With DFT-r2SCAN, we obtain for half-Heusler ErAuSn a valence-band separation E_v1 − E_v2 of 0.00 eV.

Calculations on Li2UTi2S6 in C2/m, #12 with DFT-HSE06 yield a calculated smallest direct gap of 1.04 eV.